Computed values

Within PW91, ordered Sr0.75Ca0.25F2 (Pm-3m, No. 221) (remark: doubtful: it includes the strain energy of another functional's geometry) is found to have an energy of mixing from CaF2 and SrF2 in the Fm-3m structure of 10.37 meV/atom.